Calculated properties

With r2SCAN+rVV10, we obtain for a neutral aluminum-on-iron antisite defect (AlFe) (site 2 of 2) in hexagonal Fe₆AlGe (space group P-6m2) (24-atom supercell, elemental reference states) an E_f of -0.01 eV.
With HSE06 hybrid DFT, we obtain for a neutral scandium-site vacancy (VSc) (15-fold site) in monoclinic Sc₃Pd₂Zn₇ (space group C2/m) (36-atom supercell, elemental reference states) (remark: doubtful: it includes the strain energy of another functional's geometry) an E_f of 1.54 eV.
With r2SCAN meta-GGA, we obtain for a neutral copper-site vacancy (VCu) in trigonal Sr₃FeCu₂O₉ (space group P-3) (45-atom supercell, elemental reference states) an E_f of 4.03 eV.
With rMS-RPBEl, we obtain for a neutral indium-on-gold antisite defect (InAu) (next to 1 Au, 1 In and 6 Sn) in hexagonal Au₂InSn₃ (space group P-6m2) (36-atom supercell, elemental reference states) (remark: doubtful: it includes the strain energy of another functional's geometry) an E_f of 0.60 eV.
Calculations on a neutral arsenic-site vacancy (VAs) (next to 6 Hf) in trigonal HfZrSbAs (space group P-3m1) (32-atom supercell, elemental reference states) with r2SCAN+SOC (remark: doubtful: it includes the strain energy of another functional's geometry) yield an E_f of 4.60 eV.
Calculations on a neutral aluminum-on-magnesium antisite defect (AlMg) (site 3 of 3) in monoclinic Mg₃GaAlN₄ (space group Cc) (36-atom supercell, elemental reference states) with MACE-MPA-0 (machine-learned potential) yield an E_f of 0.19 eV.
With DFT (PBEsol), we obtain for a neutral Cu interstitial in Cu2HgSnS2Te2 (space group C2) (32-atom cell, from the pure elements) an E_f of 1.13 eV.
Calculations on a neutral magnesium-site vacancy (VMg) (site 2 of 2) in monoclinic ordered Mg₀.₄Cd₀.₆Te (space group Cm) (30-atom supercell, elemental reference states) with HSE06 hybrid DFT (remark: doubtful: it includes the strain energy of another functional's geometry) yield an E_f of 4.70 eV.
With r2SCAN meta-GGA, we obtain for a neutral Rb-on-K antisite in RbK2IrH6 (space group Fm-3m) (30-atom cell, from the pure elements) an E_f of 0.02 eV.
Calculations on a neutral platinum-site vacancy (VPt) (4-fold site) in tetragonal La₂MnPt₃As₄ (space group P-4m2) (30-atom supercell, elemental reference states) with HSE06 hybrid DFT (remark: not the ground state; doubtful: it includes the strain energy of another functional's geometry) yield an E_f of 1.55 eV.
With DFT (PBEsol), we obtain for a neutral Al-on-In antisite in In2GaAlN4 (space group P-42m) (32-atom cell, from the pure elements) an E_f of -2.79 eV.
With r2SCAN+rVV10, we obtain for a neutral yttrium-site vacancy (VY) (next to 3 Hf, 12 Ni and 1 Y) in rhombohedral Y₃HfNi₈ (space group R3m) (36-atom supercell, elemental reference states) an E_f of 0.60 eV.
With MS1, we obtain for a neutral interstitial carbon atom (Cᵢ) in tetragonal RhPd₂In₄ (space group I4/mmm) (28-atom supercell, elemental reference states) (remark: doubtful: it includes the strain energy of another functional's geometry) an E_f of 4.29 eV.
Calculations on a neutral phosphorus-on-germanium antisite defect (PGe) in monoclinic PbGeP₂O₈ (space group C2/c) (48-atom supercell, elemental reference states) with HSE06 hybrid DFT (remark: doubtful: it includes the strain energy of another functional's geometry) yield an E_f of 2.91 eV.
Calculations on neutral interstitial cadmium (Cdᵢ) in monoclinic Cd₅ZnS₃Se₃ (space group Pm) (24-atom supercell, elemental reference states) with WC (remark: doubtful: it includes the strain energy of another functional's geometry) yield an E_f of 2.17 eV.
With HSE06 hybrid DFT, we obtain for a neutral zinc-site vacancy (VZn) (next to 2 S and 2 Te) in orthorhombic Cd₃Zn₂S₄Te (space group Imm2) (30-atom supercell, elemental reference states) (remark: doubtful: it includes the strain energy of another functional's geometry) an E_f of 2.52 eV.